First-principles data

[BLYP] AlB2-type TaB2 [P6/mmm], (11-20) surface, 6.2 Å film: work function φ = 4.51 eV [expt.: TaB2 (P6/mmm): work function 4.09 eV (298 K)]
[mBEEF] Rh2Co [P-3m1], (10-10) surface, 9.1 Å film: work function φ = 4.74 eV
[r2SCAN+SOC] intermetallic Pd3CuZn (001) surface [Cmcm, orthorhombic], 8.1 Å thin film: work function φ = 4.85 eV
[PBEsol] LaZn2As2 (lanthanum zinc arsenide), film, in (10-11) orientation,, slab thickness of about 10 Å, indexed in the ordered cell, Zn atoms nearest the surface replaced with Li: work function φ = 2.77 eV
[PBEsol] intermetallic PdCu3 (100) surface [I4/mmm, tetragonal], 5.5 Å thin film (remark: doubtful: the k-mesh, or the interpolation on it, may be too coarse): work function φ = 4.76 eV
[HISS] CrMnAl2, (110) film, about 10 Å thick, with Cd for the outermost Al: work function φ = 4.49 eV
[PBEsol] WMoSeTe3, Bi_Te (site 1 of 3) in a sheet, substituted fraction x = 1/18 (remark: doubtful): work function φ = 4.94 eV
[r2SCAN+SOC] HfTi2V2N5 (hafnium titanium vanadium nitride) [I4/mmm, tetragonal], (110)-oriented surface, 6.3 Å thin film: work function φ = 2.90 eV
[r2SCAN] intermetallic AuCu4 (110) surface [I4/m, tetragonal], 8.3 Å thin film: work function φ = 4.35 eV
[r2SCAN] PtAl4Si (platinum aluminum silicide) [R-3m, rhombohedral], (10-10)-oriented surface, 7.3 Å thin film: work function φ = 4.38 eV
[WC] intermetallic Mo2Zn, film, in (10-10) orientation,, approximately 12 Å thick, {211} in cubic notation, with tungsten replacing the outermost molybdenum: work function φ = 4.18 eV
[PBEsol] ZrIr4Sn6, (001) film, about 10 Å thick (on the ordered crystal's own axes), with Pb for the outermost Sn: work function φ = 4.15 eV
[BEEF-vdW] ZrPd2Zn2 [P4/mbm], (101) surface, 10.6 Å film: work function φ = 4.18 eV
[HSE06] SrFe2NAs (100) surface [Cmcm, orthorhombic], 7.7 Å thin film (remark: doubtful): work function φ = 3.37 eV
[r2SCAN+rVV10] intermetallic Y4RuNi3 (110) surface [P4/mmm, tetragonal], 11.8 Å thin film: work function φ = 3.48 eV
[optPBE-vdW] MgLa2P2 (magnesium lanthanum phosphide), film, in (100) orientation,, slab thickness of about 12 Å, indexed in the ordered cell, La atoms nearest the surface replaced with Y: work function φ = 3.14 eV